First-principles data

When PbTi3O7 (P21/m) is calculated with DFT (r2SCAN), the average on-site force constant of Pb is 99 N/m, the average on-site force constant of Ti is 341 N/m and the average on-site force constant of O is 197 N/m.
We ran DFT (r2SCAN) on Ca2Ni12P7 (#174) and found that its phonon energy ħω below which 50% of the resistivity ρ(77 K) arises is 13 meV.
When hole transport in zinc peroxide (#205) is calculated with r²SCAN + spin-orbit coupling, the Seebeck coefficient (1e+18 cm⁻³ doping, 300 K) is 625 uV/K, the Seebeck coefficient (1e+19 cm⁻³ doping, 300 K) is 428 uV/K, the Seebeck coefficient (1e+20 cm⁻³ doping, 300 K) is 236 uV/K and the Seebeck coefficient (1e+21 cm⁻³ doping, 300 K) is 84 uV/K.
We ran r²SCAN+rVV10 on rock-salt gadolinium monotelluride and found that its pressure coefficient dω/dp of the highest optical phonon is 4.4 cm-1/GPa, its Grüneisen constant of the highest-frequency vibration is 1.90, its smallest Gruneisen parameter of phonon modes at 50 cm-1 and above is 1.9 and its incompressibility is 65 GPa.
We ran HSE06 + spin-orbit coupling on hole transport in Cs2AgNbS4 (#70) and found that its Seebeck coefficient (1e+18 cm⁻³ doping, 600 K) is 751 uV/K, its Seebeck coefficient (1e+19 cm⁻³ doping, 600 K) is 552 uV/K, its Seebeck coefficient (1e+20 cm⁻³ doping, 600 K) is 354 uV/K and its Seebeck coefficient (1e+21 cm⁻³ doping, 600 K) is 159 uV/K.
When NdMg12 (#139) is calculated with DFT (r2SCAN), the phonon cutoff energy is 44 meV.
We ran DFT (r2SCAN) on AgAlSi3O8 (P-1) and found that its Fröhlich coupling constant αh is 17 and its Fröhlich coupling constant αe is 3.0.
We ran DFT (r2SCAN) on Ba2NH (R-3m) and found that its centre of the most intense infrared absorption band is 101 1/cm, its infrared intensity IIR of the strongest IR-active phonon is 3784 km/mol, its summed IR intensity ΣI_IR is 8735 km/mol and its maximum polar LO phonon wavenumber is 800 1/cm.